r²SCAN+rVV10 run on AlMe2Cl adsorbed on GaAs(100)-(2×2), ending in As-S pairs, molecular adsorption, coverage 0.78 nm⁻² finished: shortest Al_ads–S_surf bond distance = 2.46 Å, largest Al-Cl bond length change, adsorbed minus free molecule = 0.099 Å, largest Al-C bond length change, adsorbed minus free molecule = 0.021 Å